Computed values

ZnAs₂F₁₂ [P1̄], fluorine-site bromine (site 6 of 6), 1 out of 36 by rVV10 -> substitutional energy 2.42 eV
Ge₄Zn₂O₄BrCl₃ [P1] by rev-vdW-DF2 (remark: doubtful) -> directional harmonic mean hole mass ⟨1/m_h*⟩⁻¹ 1.349 mₑ
Ag7PdAl [Imm2] by PBEsol+DMFT -> long-time d-shell moment in the paramagnet (maximum over sites) 0.012 μ_B, largest instantaneous d-shell moment m_inst 0.582 μ_B, effective mass enhancement 1.003
huntite CaMg₃C₄O₁₂, oxygen-site selenium (site 2 of 3), 1 out of 24 by PBEsol+D3(BJ) (remark: doubtful: it includes the strain energy of another functional's geometry) -> substitutional energy 5.74 eV
Zr₃TiCd₂Au₂ [P2₁/m] by PBEsol -> mean atomic volume 19.5 Å3/atom
LaGaSe₂(110) surface [Cmcm], thickness t = 8.2 Å by HSE06 (remark: doubtful) -> computed energy gap 0.21 eV
VPt2S3Se3 [Cm], sheet, 2 layers by HSE06+D3(BJ) -> maximum site-projected spin moment 1.308 μ_B
V₂Au(001) surface [C2/m], thickness t = 11.8 Å by MACE-MPA-0 (machine-learned potential) -> γ_surf 1.35 J/m^2
CaNbRh₂, thin film exposing the (110) face, thickness: approx. 9 Å, indexing: ordered cell, substitution: Li for outermost Ca by HISS -> computed energy gap 0.00 eV
Sr₆GeN₂ [C2/m] by HSEsol -> computed energy gap 0.00 eV
3R-copper aluminum dioxide, aluminum-site lead, 1 out of 13 by DD-RSH-CAM -> computed highest occupied to lowest unoccupied eigenvalue gap 1.892 eV, total magnetization of the cell 1 μ_B, maximum site-projected spin moment 0.214 μ_B
HfFe₄Ge₆ [I4̄2m] by PBEsol+DMFT -> long-time d-shell moment in the paramagnet (maximum over sites) 0.102 μ_B, largest instantaneous d-shell moment m_inst 1.641 μ_B